DFT results

ordered Hg₀.₂₅Zn₀.₇₅Se₀.₅Te₀.₅ in Pm was studied in Stillinger-Weber (force field), where its lowest optical phonon at the zone centre (negative if imaginary) equals 51.81 cm⁻¹.